Computed values

Crystal & Space group & System & Functional & Remark & Result \\
\hline
regular Zn–O bond near the interface between amorphous In3GaZn2O8 and amorphous HfO2 on top of it & - & 0.9 Å into the amorphous HfO2 from interface 1, total charge 0, reaction: Zn-O + H2 → Zn-H + H-O & r2SCAN + harmonic transition-state theory & one path at one site in one model; the bonds that change differ from those named; only H's modes are counted; no tunnelling; not checked against measurements & forward kinetic isotope effect, k_H/k_D, at 125 °C 3.5; forward kinetic isotope effect, k_H/k_D, at 400 °C 2.5; hydrogen-to-deuterium isotope effect on the backward reaction rate at 125 °C 4.7; hydrogen-to-deuterium isotope effect on the backward reaction rate at 400 °C 2.6 \\
gaseous VO(NEtMe)3 & - & - & PBE0-D3(BJ) & - & dipole moment of the molecule, μ 2.90 D; ε_HOMO -5.67 eV; calculated HOMO–LUMO gap 4.74 eV; zero-point vibrational correction 879.9 kJ mol⁻¹; molar entropy under standard conditions of pressure, 298 K 596 J/(mol K); harmonic wavenumber of the most intense infrared absorption 2988 1/cm \\
amorphous SiO2 with 4.1 Si-CH3 groups/nm² & - & reaction HfCl4 → HfCl3* + Cl*, simulation cell cross-section 1.45 nm² & rev-vdW-DF2//r2SCAN+rVV10 & r2SCAN+rVV10 missed its lab check on barriers; an unconfirmed saddle; may include the release of crowding strain; one patch of a glass that a learned potential made; the slab may have a lower form & surface reaction barrier starting from the adsorbed state 1.77 eV; transition-state level, with the zero of energy at the separated reactants 1.01 eV \\
a-HfO2 with a surface OH coverage of 6.7 per nm² & - & reaction HfCl4 → HfCl3* + Cl* at a full inhibitor layer of iodoethane (bound by EtI → C2H5* + I*; 1.7 per nm²), in-plane cell area 1.19 nm², pressure of the gas 10 Pa & transition-state theory on ωB97M-V//r2SCAN+rVV10 & not checked against measurements; one patch of a glass that a learned potential made; the product can fall back, so it assumes a further step that takes 1 s; with estimated vibrations & common logarithm of the net per-site reaction rate in s⁻¹ at 150 °C, competition from other reactions ignored -6.4; common logarithm of the net per-site reaction rate in s⁻¹ at 250 °C, competition from other reactions ignored -5.0; common logarithm of the net per-site reaction rate in s⁻¹ at 350 °C, competition from other reactions ignored -4.1 \\
clean (110) surface of RuAl & - & N atom (bonded to 2 C and Si, and to Ru of the surface; one of 2 alike) of intact adsorbed SiMe2(NMe2)2, areal coverage of 1.00 per square nanometer & RPBE ΔSCF on r2SCAN+rVV10 geometries & not checked against measurements; the hole is probably overscreened in this small cell & binding-energy shift ΔE_B of the N 1s level from that of N bound to 2 C and Si in gaseous (CH3)2Si[N(CH3)2]2 after addition of the adsorbate-free surface's work function φ 0.63 eV \\
bare Ru(0001) & - & reaction MoOF4 → MoF4* + O*, 1.01 nm² cell, gas at 10 Pa & transition-state theory on rev-vdW-DF2//r2SCAN+rVV10 & this method missed its lab check on sticking probabilities; a lower path may exist; a structure isn't fully relaxed; an unconfirmed saddle; its electronic state is in doubt; the adsorbed molecule has a nearly broken bond; the product can fall back, so it assumes a further step that takes 1 s; with estimated vibrations & common logarithm of the net per-site reaction rate in s⁻¹ at 150 °C, competition from other reactions ignored -1.8; common logarithm of the net per-site reaction rate in s⁻¹ at 250 °C, competition from other reactions ignored -1.3; common logarithm of the net per-site reaction rate in s⁻¹ at 350 °C, competition from other reactions ignored -1.1; common logarithm of the net per-site reaction rate in s⁻¹ at 450 °C, competition from other reactions ignored -2.1 \\
cubic diamond (C) & - & Ar interstitial migration, path: the lowest for long-range travel, charge 0 & HSE06 & the same calculation in r2SCAN missed its lab check & volume of migration, defined as +∂E_m/∂p 1.1 Å³; biaxial strain sensitivity of the activation energy for migration, (001) plane, tension positive, signed minimum over orientations -137 meV/%; strain derivative of the migration barrier for biaxial strain in the (001) plane (tensile positive), maximum over orientations 98 meV/%; minimum strain derivative of the migration barrier over orientations, uniaxial stress along [110] (tensile strain positive) -311 meV/%; maximum strain derivative of the migration barrier over orientations, uniaxial stress along [110] (tensile strain positive) 354 meV/% \\
bulk GaAs (F-43m) in which 3.12% of the gallium sites are occupied by silicon (impurity density 6.9×10²⁰ cm⁻³) & - & neutral dopants in a periodic supercell, undoped r2SCAN lattice parameters & r2SCAN & the same calculation in HSE06 missed its lab check & spin–orbit coupling (SOC) correction to the optical mass for rigid-band filling of the pure host to the same electron density 0.0 % \\
SiH3(NiPr2) on unpassivated AlN(10-10) & - & molecularly adsorbed at 1.08 per nm² & ωB97M-V//r2SCAN+rVV10 & not checked against measurements; at best metastable, as a reacted form is lower in r2SCAN+rVV10 & adsorption energy, defined as E(adsorbate/surface) − E(surface) − E(free adsorbate) -1.80 eV \\
Al3Ti intermetallic & No. 139 & Ni incorporated on the Al sublattice, Al on 2b sites, Al3Ti prototype (D0_22) & r2SCAN & it's magnetic in only some functionals & Ω_rel (supercell size: 256 sites) -3.8 Å³; shortest defect–Ti distance 2.72 Å; Q_Bader(Ni), defect atom -0.99 e; m_loc(Ni defect), sign relative to the total moment of the cell 0.61 μ_B \\
hydroxylated m-ZrO2(-111) with 4.5 bridging OH/nm² & - & reaction O-[C4H12NSi]* + HfCl4 → O-HfCl3* + [C4H12NSi]Cl* at a full inhibitor layer of bis(dimethylamino)dimethylsilane (bound by SiMe2(NMe2)2 + H* → SiC4H12N* + C2H7N; 2.3 per nm²), less one molecule per cell,, simulation cell cross-section 1.33 nm² & HSE06-D3(BJ)//r2SCAN+rVV10 & not checked against measurements & transition-state level, with the zero of energy at the separated reactants -1.09 eV; surface reaction barrier starting from the adsorbed state 2.51 eV; energy of the adsorbed products relative to the separated reactants -2.15 eV \\
a regular Si-Si bond near the interface of SiO2 on Si(001) under 1.5% biaxial tension & - & 1.5 Å into the Si from interface 1, at a site bonded to 1 O + 3 Si & HISS & one site in one model; shallow levels aren't counted & single stable charge state over the full range of E_F in the Si gap 0.00 e \\